DFT results

TaAl3 (I4/mmm, No. 139), D022 structure, in uniaxial strain normal to (110), lateral lattice held by DFT-r2SCAN -> in-plane normal stress in the [001] direction at the highest stress (tensile positive, compressive negative) 9.03 GPa, in-plane normal stress component orthogonal to [001] at the stress maximum (positive if tensile) 5.84 GPa, min. Ta-Al distance at max. stress (neighbors defined at zero strain) 2.71 Å, length of the longest original Ta–Al bond at the stress maximum 3.28 Å, smallest aluminum–aluminum separation at maximum stress between atoms that were neighbours at zero strain 2.71 Å, longest Al–Al bond length at peak stress (bonds as defined in the unstrained crystal) 3.28 Å